DFT results

Q: What does DFT-LDA give for a neutral Pt vacancy in PtPd2Cu9 (space group P4/mmm) (48-atom cell)?
A: The density of states within about 0.4 eV of the Fermi level is 0.369 states/eV per atom.

Q: What does OFR2 give for SnV3 (space group P4/mmm, tetragonal)?
A: The density of states within about 0.4 eV of the Fermi level is 0.920 states/eV per atom.

Task: estimate the DFT (PBEsol) result for a neutral arsenic monovacancy (site 1 of 2) in Al4NAs3 (space group C2, monoclinic) (48-site supercell).
Answer: density of states within about 0.4 eV of the Fermi level 0.092 states/eV per atom

Task: estimate the r2SCAN meta-GGA result for a nickel-on-iridium substitution (4-fold site) in Sn2Ir2Ba (space group Cmme, orthorhombic) (1/12 substitution).
Answer: density of states within about 0.4 eV of the Fermi level 0.610 states/eV per atom

Task: estimate the r2SCAN meta-GGA result for V substituting for Nb in Nb2NiSi2 (space group Immm) (25% V).
Answer: density of states within about 0.4 eV of the Fermi level 0.375 states/eV per atom

Q: What does r²SCAN-L give for a neutral titanium monovacancy (next to 10 Al and 2 Ti) in Al3PtTi2 (space group Imma, orthorhombic) (24-site supercell)?
A: The density of states within about 0.4 eV of the Fermi level is 0.643 states/eV per atom.

Task: estimate the r²SCAN+rVV10 result for a neutral rhodium monovacancy in Rh3Ir3Ti2 (space group P-6m2, hexagonal) (24-site supercell).
Answer: density of states within about 0.4 eV of the Fermi level 0.785 states/eV per atom

Q: What does vdW-DF-cx give for W7Ni6 (space group R-3m)?
A: The density of states within about 0.4 eV of the Fermi level is 0.964 states/eV per atom.